Computed values

Compound	Symmetry	System	Functional	Result
Mn4CoNiGe4	Pmn21	-	r²SCAN	V/N 14.3 A^3/atom
Na2CoS2	Ibam	-	r2SCAN+rVV10	maximum atomic magnetic moment μ_max 2.17 μ_B; spontaneous magnetization 0.00 T; energetic preference for ferromagnetism over the lowest-lying alternative ordering -126 meV per magnetic atom
K2B12H12	Fm-3	-	r²SCAN	ε_elec from r2SCAN 2.56
Li10Mn8Ni9Ge9	Imm2	-	r²SCAN	total magnetic moment per atom 0.87 μB per atom
GdGaWO6	P21	-	r²SCAN	density ρ 7.69 g cm⁻³; energy relative to competing phases 31 meV/atom; atomisation energy per atom 6.24 eV per atom
anti-Ruddlesden–Popper Ca4Bi2O	-	-	r2SCAN+rVV10	density ρ 5.40 g cm⁻³; energy relative to competing phases -75 meV/atom; atomisation energy per atom 4.16 eV per atom
CrV2O7	C2	-	r²SCAN	maximum atomic magnetic moment μ_max 1.61 μ_B; spontaneous magnetization 0.18 T; spin polarization ratio at the Fermi energy (absolute value) 100 %; energetic preference for ferromagnetism over the lowest-lying alternative ordering 10 meV per magnetic atom
Cs2MgSn	Cmcm	-	HSE	calculated smallest direct gap 0.29 eV
Li2PtF6	P42/mnm	-	r²SCAN	bulk modulus 57 GPa
TlLuSn2S4	Cmmm	-	r2SCAN+rVV10	formation enthalpy -1.04 eV per atom
CaNiZn	P63/mmc	-	r²SCAN	V/N 19.5 A^3/atom
Y2Co17C	C2/m	-	r²SCAN	density ρ 8.09 g cm⁻³; energy relative to competing phases 48 meV/atom; atomisation energy per atom 4.85 eV per atom; DOS at EF 0.78 per eV per atom
MoCl3	P-31c	element: Mo	r2SCAN+U+V (U and V by linear response)	largest magnetic moment on any atom calculated with r2SCAN+U+V 2.16 μ_B
GaCrVO4	Imma	-	PBE+U	maximum atomic magnetic moment μ_max 2.45 μ_B; spontaneous magnetization 0.00 T; energetic preference for ferromagnetism over the lowest-lying alternative ordering -119 meV per magnetic atom
K4SeS2	R-3m	gap: G0W0, wavelength: 589, thickness: 500	r2SCAN+rVV10	calculated Kane energy at the minimum direct band gap 0.00 eV
CsNaTa2O6	Fm-3m	-	r²SCAN	V/N 13.1 A^3/atom
Th2Mn3Os	P63/mmc	-	r²SCAN	formation enthalpy -0.14 eV per atom
Ba2CrOsO6	Fm-3m	transition: Curie	PBE linear response, Monte Carlo	TC (linear response) 672 K
Ti4VOs2Cu	P4/mmm	no spin	r²SCAN	calculated energy gap 0.00 eV
BaP3	C2/m	-	r2SCAN+rVV10	density ρ 3.66 g cm⁻³; energy relative to competing phases 75 meV/atom; atomisation energy per atom 3.99 eV per atom
TiPt2	Cmmm	-	GGA-PBE	maximum atomic magnetic moment μ_max 0.38 μ_B; spontaneous magnetization 0.12 T; spin polarization ratio at the Fermi energy (absolute value) 41 %; energetic preference for ferromagnetism over the lowest-lying alternative ordering 2 meV per magnetic atom
LiMnGe2O6	C2/c	-	r2SCAN+U	density ρ 4.69 g cm⁻³; energy relative to competing phases 22 meV/atom
Ti4Nb5O9	Pmmm	-	r²SCAN	density ρ 6.20 g cm⁻³; energy relative to competing phases 47 meV/atom; atomisation energy per atom 6.70 eV per atom; DOS at EF 0.27 per eV per atom
Cs2PtAs2	Cmme	-	r²SCAN	density ρ 5.51 g cm⁻³; energy relative to competing phases 28 meV/atom; atomisation energy per atom 3.19 eV per atom
BeP2N4	P21/m	-	GGA-PBE	total magnetic moment per atom 0.00 μB per atom
TlLuSb2O8	Imm2	-	r2SCAN+rVV10	shear modulus G 48 GPa; tensile modulus 131 GPa
Rb2GeBr6	P-3m1	-	DD-r2SCANH with spin-orbit coupling	calculated energy gap 2.73 eV
NaSbSe2	Cc	-	r2SCAN+rVV10	V/N 27.2 A^3/atom
B2 TiBe	-	-	r²SCAN	V/N 12.6 A^3/atom
Si2H4Cl3	P1	-	PBE+D3	formation enthalpy -0.45 eV per atom
LiBaPO4	P31c	-	r²SCAN	density ρ 4.03 g cm⁻³; energy relative to competing phases 7 meV/atom; atomisation energy per atom 5.55 eV per atom
Fe(OH)2F	Cc	-	r2SCAN+U	calculated energy gap 3.17 eV